compound, space group, case, theory, E_vac − E_CBM [eV]
(11-20) trigonal CdHgZnS3 surface, "P3m1, #156", 8.2 Å thick film, revPBE, 4.32